First-principles data

DFT (LDA) gives trigonal Pb<sub>3</sub>HgS<sub>2</sub>Te<sub>2</sub> (P3m1, no. 156) (remark: without LO-TO splitting) a top optical phonon of 230 cm⁻¹.
DFT-PBEsol predicts that orthorhombic Ca<sub>6</sub>PtAg (Amm2, no. 38) (+2.25% strain applied along the [010] axis) (remark: without LO-TO splitting) has a top optical phonon of 198 cm⁻¹.
DFT-PBEsol predicts that tetragonal SrAuPtSi<sub>2</sub> (I-4m2, no. 119) (remark: without LO-TO splitting) has a top optical phonon of 354 cm⁻¹.
DFT-r2SCAN gives ZnGaAlS2O2 (C2) (-2% biaxial strain in the (001) plane) (remark: without LO-TO splitting) a top optical phonon of 728 cm⁻¹.
DFT-HSE06 gives Cu2TeS (Cmc21) (on the lattice of Ag2TeS) (remark: doubtful: a control may not isolate what it is meant to, or may not be quite as described; without LO-TO splitting) a top optical phonon of 324 cm⁻¹.
MACE-MPA-0 (machine-learned potential) gives tetragonal AgGaGe<sub>5</sub> (P4/mmm, no. 123) (remark: without LO-TO splitting) a top optical phonon of 134 cm⁻¹.
HSE06+D3(BJ) predicts that trigonal HfZrPtS<sub>6</sub> (P3m1, no. 156) (+2.25% biaxial (0001) strain at constant perpendicular cell length) (remark: without LO-TO splitting) has a top optical phonon of 359 cm⁻¹.
optPBE-vdW predicts that NbVAu2 (P4/mmm) (remark: without LO-TO splitting) has a top optical phonon of 193 cm⁻¹.
PET-OMat-S (machine-learned potential) gives LuNi4Ga (F-43m) (remark: without LO-TO splitting) a top optical phonon of 345 cm⁻¹.
DFT-PBEsol predicts that tetragonal Cs<sub>2</sub>PtH<sub>4</sub> (I4/mmm, no. 139) (remark: without LO-TO splitting) has a top optical phonon of 2051 cm⁻¹.
DFT-PBEsol gives tetragonal Al<sub>4</sub>AuCu (I422, no. 97) (remark: without LO-TO splitting) a top optical phonon of 303 cm⁻¹.
DFT-HSE06 gives Ti2TaSn (P4/mmm) (remark: without LO-TO splitting) a top optical phonon of 257 cm⁻¹.